{"formula": "thermal ALD of CoSi2 on Si-terminated CoSi2(111) from Co(iPr-dad)2, then SiCl4, then H2", "case": "doses: 10 Pa for 2 s then 100 Pa for 10 s then 100 Pa for 10 s, with 5 s purges, iPr-dad: 1,4-diisopropyl-1,4-diazabutadiene", "xc": "a mean-field microkinetic model on optB88-vdW//rev-vdW-DF2 (worse than guessing on published processes)", "remark": "this model missed its lab check; growth from the precursor alone may be false; the model has no sink for the precursor's carbon, so any that stays limits growth; no growth of CoSi2, with solid C favoured; that may be false, as this functional puts deposition too far uphill; not yet steady", "net Co growth per cycle at 400 °C [atoms/nm²]": 0.15, "net Si growth per cycle at 400 °C [atoms/nm²]": 0.053}